formula; symmetry; case; theory; remark; result
amorphous WO3 with 4.1 OH per nm² (a model of tungsten's native oxide), carrying the product of O-H* + MoO2Cl2 → O-MoO2Cl* + HCl; -; reaction MoO2Cl* + H2 → MoHOCl(OH)*, 1.46 nm² surface unit cell, gas-phase pressure of 10 Pa; transition-state theory on rev-vdW-DF2//r²SCAN+rVV10; "not checked against measurements; one patch of a glass that a learned potential made; the precursor's own reaction is doubtful; with estimated vibrations"; log10 of the forward rate constant from the adsorbed state (s⁻¹) at 250 °C -7.2
a-Al2O3 slab with 7.2 surface OH per nm²; -; ethanethiol adsorbed, 1.11 nm² surface unit cell, gas-phase pressure of 10 Pa; transition-state theory on r²SCAN+rVV10; "not checked against measurements; one patch of a glass that a learned potential made; the slab has a lower form"; log10 θ_mol,eq (fractional, non-reactive) at 250 °C -5.6
gaseous TaCl; -; name: tantalum monochloride; PBE0-D3(BJ)//ωB97X-D3(BJ); "not checked against measurements; a ground state's spin is unsure"; "EA_v 1.18 eV; AEA 1.23 eV"
isolated system of one neutral sodium atom and one neutral lanthanum atom; -; lowest-energy electronic solution found; scalar-relativistic r²SCAN; -; "HOMO level at 1.8 Å separation -3.28 eV; HOMO level at 2 Å separation -3.23 eV; HOMO level at 2.2 Å separation -3.19 eV; HOMO level at 2.4 Å separation -3.13 eV; HOMO level at 2.6 Å separation -3.08 eV; HOMO level at 2.8 Å separation -3.04 eV"
bare Cu(111); -; inhibitor layer of acetic acid (bound by AcOH → C2H3O2* + ½ H2), 1.48 nm² cell; rev-vdW-DF2//r²SCAN+rVV10; r2SCAN+rVV10 missed its lab check on layers' densities and losses; "ΔE_rxn per added molecule, 4.7 → 5.4 nm⁻² -0.56 eV; ΔE_rxn per added molecule, 5.4 → 6.1 nm⁻² -0.66 eV; ΔE_rxn per added molecule, 6.1 → 6.7 nm⁻² -0.33 eV; ΔE_rxn per added molecule, 6.7 → 7.4 nm⁻² 0.79 eV"
C; Fd-3m; Fe on C's site, neutral; r²SCAN + T-matrix; not checked against measurements; resonance frequency for phonon scattering 8.7 THz
4H-silicon carbide; -; H_i–H_i pair, 4H polytype, charge 0, atom: Si with 4 C at 1.87 to 1.92 Å, 1.9 Å from the defect; r²SCAN ΔSCF; "such values missed their lab check; the frozen core may make Si's shifts 10 to 20% too large"; "Si 2p XPS chemical shift vs. the equivalent site in the defect-free crystal 0.07 eV; Si 2p XPS chemical shift vs. the mean of all silicon sites in the defect-free crystal 0.09 eV; initial-state term of ΔEB(Si 2p) (defective minus perfect crystal, same site) 0.12 eV; final-state contribution to the Si 2p core-level shift relative to the same site in the perfect crystal -0.05 eV"
elementary step SiH3I* + * → SiH3* + I* on NbSi2(10-12) with Si termination; -; -; RPBE//rev-vdW-DF2; "it probably has a faster way to split; the reactant is unbound in this method, so this means little"; ETS − EIS, with the adsorbed reactant as initial state 0.32 eV
interstitial O at the metastable form of the coincidence interface of Al-terminated θ-CuAl2(001) with N-terminated WC-type TaN(0001); -; most stable interstitial site, one solute atom per 1.08 nm², matched at 3:15 surface cells, rotated by 15°, TaN strained by 0.1% and -3.7%; r²SCAN; "not checked against measurements; an idealized interface, with no sites tried inside the TaN; the clean interface may be only metastable; a lower structure may exist"; segregation energy from the CuAl2 lattice interior, interstitial reference site (negative = stable segregation) -0.69 eV
interstitial H near the interface of amorphous Al2O3 on amorphous InGa3Zn2O8; -; 4.0 Å into the amorphous InGa3Zn2O8 from interface 1, bonded to 1 O at charge +1, bonded to 1 Ga + 1 Zn at charge -1; TASK; "one site in one model; the glass itself may hold the carrier; includes a wider rearrangement of the stack; the same calculation in HSE06 missed its lab check"; thermodynamic transition level ε(+1/-1) relative to the valence band maximum of amorphous InGa3Zn2O8 2.63 eV
Ga dangling bond (backed by three N) with Si in place of the Ga near the interface of Si3N4 on the polar faces of GaN; -; depth 0.6 Å in the GaN, Ga-polar (0001) face against Si3N4, interface 1; r²SCAN; "one site in one model; shallow levels aren't counted; the defect moves or rebonds away from this site; a nearby site is lower; its depth differs with its charge"; "lowest-energy charge state with the Fermi level at the GaN valence band edge 2 e; stable charge state at the CBM of GaN 0.00 e"
gas-phase reaction Al(EtCp)Cl2 → AlHCl2 + cyclo[C(CHCH3)CHCHCHCH]; -; -; transition-state theory on r²SCAN-D4//PBE0-D3(BJ) with Lindemann falloff; "the same calculation in ωB97M-V missed its lab check on main-group rates; the saddle lies below the separated products; a bond opens before this saddle, over an unknown barrier"; upper-limit log10 k (k in s⁻¹) at 300 °C with 100 Pa of N2 as bath gas -2.5